Simulation summary

Crystal & Case & Method & Bader charge of the reacting H atom at the transition state [e] \\
\hline
bare Ta(110) surface & reaction Et* + H* → C2H6 (ligand's removal by adsorbed hydrogen; following C2H6 → Et* + H*), 1.23 nm² cell & r2SCAN+rVV10 & -0.15 \\